MgCdZnS3 [R3m] / AM05 / theoretical lowest direct band-gap energy E_dir: 1.809 eV
silicon disulfide [P21/c] / r2SCAN-L / theoretical lowest direct band-gap energy E_dir: 3.460 eV
zirconium nitride bromide [P4/nmm] / MGGAC / theoretical lowest direct band-gap energy E_dir: 2.841 eV
Na2CdSe2 [P3m1], with the lattice vectors of Na2CdS2 / DD-RSH-CAM / theoretical lowest direct band-gap energy E_dir: 2.076 eV
YSi2TaO8 [I-4] / DFT (LDA) / theoretical lowest direct band-gap energy E_dir: 3.439 eV
4H-ZnS [P63mc], at 7.5 GPa / GW (G0W0 from HSE06) / theoretical lowest direct band-gap energy E_dir: 4.277 eV; vs lab value: ZnS (4H, P63mc) at ambient pressure: band gap = 3.85 eV
Au2Al2S3Se [C2], with the lattice vectors of Ag2Al2S3Se / SCAN / theoretical lowest direct band-gap energy E_dir: 2.546 eV
KNa3TiS4 [P-43m] / DD-r2SCANH / theoretical lowest direct band-gap energy E_dir: 5.579 eV
YIn3GaN5 [R3m] / evGW0@r2SCAN / theoretical lowest direct band-gap energy E_dir: 0.802 eV
fluorite-type germanium dioxide / LAK / theoretical lowest direct band-gap energy E_dir: 2.161 eV; vs lab value: GeO2 (rutile, P42/mnm): band gap = 4.68 eV
Cu2SiSe3 [Imm2], with the lattice vectors of Cu2SiS3 / MS1 (remark: doubtful: the gap is so narrow that the bands may be crossed or inverted) / theoretical lowest direct band-gap energy E_dir: 0.207 eV
PbCaO2 [Pnma], external pressure of 8 GPa / hybrid DFT (HSE06) / theoretical lowest direct band-gap energy E_dir: 3.143 eV